With DFT (LDA), we obtain for the (101) surface plane of CoNiSi4 (P4/mmm, no. 123) (6.2 Å film) (remark: doubtful) an average DOS within approximately ±0.2 eV of the Fermi level of 0.239 states/eV per atom.
With DFT-r2SCAN, we obtain for CNZr2 (R-3m, no. 166) an average DOS within approximately ±0.2 eV of the Fermi level of 0.248 states/eV per atom.
Calculations on ZnAl (R-3m) with WC yield an average DOS within approximately ±0.2 eV of the Fermi level of 0.311 states/eV per atom and an average Fermi velocity of 14.56 10⁵ m/s.
Calculations on Ce2NiSi3 (P-6m2, no. 187) with DFT-PBEsol (remark: doubtful) yield an average DOS within approximately ±0.2 eV of the Fermi level of 1.033 states/eV per atom.
Calculations on the (010) surface plane of Cu5Ni (C2/m, no. 12) (3.6 Å film) with DFT-PBE (remark: doubtful) yield an average DOS within approximately ±0.2 eV of the Fermi level of 0.445 states/eV per atom.
Calculations on the (11-20) surface plane of CoRu (R-3m, no. 166) (6.5 Å film) with DFT-PBEsol (remark: not the ground state) yield an average DOS within approximately ±0.2 eV of the Fermi level of 1.438 states/eV per atom, a spin polarization around the Fermi energy of -17.12 % and a maximum local spin moment of 1.511 μ_B.
With optB86b-vdW, we obtain for PdPtSi2 (Pmc21, no. 26) an average DOS within approximately ±0.2 eV of the Fermi level of 0.241 states/eV per atom.
With DFT-PBEsol, we obtain for the (001) surface plane of B1 LaSb (13.1 Å film) (remark: doubtful) an average DOS within approximately ±0.2 eV of the Fermi level of 0.112 states/eV per atom.
With DFT (LDA), we obtain for a (010) film of CoCuSi2 (about 12 Å thick (on the ordered crystal's own axes)) an average DOS within approximately ±0.2 eV of the Fermi level of 0.506 states/eV per atom.
Calculations on the (0001) surface of hcp Ag (P63/mmc) (4.8 Å film) with DFT-PBE yield an average DOS within approximately ±0.2 eV of the Fermi level of 0.305 states/eV per atom.
Calculations on the (100) surface plane of MoW4 (C2/m, no. 12) (12.9 Å film) with DFT (LDA) yield an average DOS within approximately ±0.2 eV of the Fermi level of 0.728 states/eV per atom.
Calculations on the (0001) surface plane of MnW3 (R-3m, no. 166) (4.5 Å film) with DFT (LDA) yield an average DOS within approximately ±0.2 eV of the Fermi level of 0.905 states/eV per atom, a spin polarization around the Fermi energy of 5.72 % and a maximum local spin moment of 2.485 μ_B.
Calculations on CCrTe (Pmn21, no. 31) with AM05 yield an average DOS within approximately ±0.2 eV of the Fermi level of 0.362 states/eV per atom, a spin polarization around the Fermi energy of 58.67 % and a maximum local spin moment of 2.229 μ_B.
Calculations on the (11-20) surface plane of C2MoSi (P63mc, no. 186) (7.8 Å film) with DFT-PBE yield an average DOS within approximately ±0.2 eV of the Fermi level of 0.503 states/eV per atom.
With DFT-r2SCAN, we obtain for the (110) surface plane of rutile O2Rh (6.3 Å film) an average DOS within approximately ±0.2 eV of the Fermi level of 0.729 states/eV per atom.
Calculations on the (11-20) surface plane of CCr3N3Ta (P3m1, no. 156) (4.1 Å film) with DFT-r2SCAN (remark: doubtful) yield an average DOS within approximately ±0.2 eV of the Fermi level of 0.721 states/eV per atom.